DFT results

[PBEsol+SOC] Fe₂Ga₃Mn in Cmmm: magnetization M = 0.0 μ_B/atom
[AM05] Ru₃Si in Fm3̄m: magnetization M = 0.4 μ_B/atom